DFT results

- NaLiBa₃Ca₅B₆N₁₂ [Cm]: r2SCAN density 3.54 g/cm³, energy above competing phases 9 meV/atom, cohesive energy 5.33 eV/atom
- CsTaS₂ [P6₃/mmc]: r²SCAN+rVV10 density 7.15 g/cm³, energy above competing phases 135 meV/atom, cohesive energy 5.08 eV/atom, states at Fermi level 0.04 per eV per atom
- Sr₂BeTiO₅ [Imma]: r2SCAN density 4.87 g/cm³, energy above competing phases 59 meV/atom, cohesive energy 6.12 eV/atom
- Mg₂S₂Cl₃ [C2]: r2SCAN density 2.02 g/cm³, energy above competing phases 85 meV/atom, cohesive energy 3.43 eV/atom
- Li₁₅IrNb₂O₁₅ [C2/m]: r2SCAN density 3.80 g/cm³, cohesive energy 4.82 eV/atom
- NiCuZnGa [F-43m]: r2SCAN density 8.76 g/cm³, energy above competing phases 55 meV/atom, cohesive energy 3.43 eV/atom, states at Fermi level 0.32 per eV per atom
- Si₅O(AsO₄)₆ [R-3]: r2SCAN density 3.47 g/cm³, energy above competing phases 32 meV/atom, cohesive energy 5.03 eV/atom
- zinc molybdate (ZnMoO₄) [Cmcm]: r2SCAN density 4.78 g/cm³, energy above competing phases 16 meV/atom, cohesive energy 5.04 eV/atom; vs measured: ZnMoO4 (P-1): density 4.34 g/cm³
- Chevrel-phase MgMo3Se4 [P-1]: r2SCAN density 6.38 g/cm³, energy above competing phases 18 meV/atom, cohesive energy 4.36 eV/atom
- Cr₈Se₁₃ [P3]: r2SCAN density 5.62 g/cm³, energy above competing phases 27 meV/atom, cohesive energy 3.66 eV/atom, states at Fermi level 0.30 per eV per atom
- MgIn₂SiAs₄ [I-42m]: r2SCAN density 4.67 g/cm³, energy above competing phases 6 meV/atom, cohesive energy 3.23 eV/atom
- Cs₂Sr₃Ti₄O₁₁F₂ [Fmm2]: r2SCAN density 5.07 g/cm³, energy above competing phases 22 meV/atom, cohesive energy 5.97 eV/atom
- GdTi₁₆Ge₁₅O₄₇N [P1]: r²SCAN+U+rVV10 density 4.28 g/cm³, energy above competing phases 139 meV/atom
- Ge₉Te₄S₁₆ [I-4]: r2SCAN density 3.61 g/cm³, cohesive energy 3.43 eV/atom
- Ba₂Mg₂Bi₃ [C2/m]: r²SCAN+rVV10 density 6.30 g/cm³, energy above competing phases 3 meV/atom, cohesive energy 3.13 eV/atom
- MnTaW₆Se₁₆ [Amm2]: r²SCAN+rVV10 density 8.68 g/cm³, energy above competing phases 46 meV/atom, cohesive energy 5.01 eV/atom